First-principles data

According to ωB97X-D3(BJ), gaseous SnMe2Cl2⁺ (doublet, cation of: dichlorodimethyltin) has a bond angle ∠(Cl–Sn–Cl) of 111 degrees.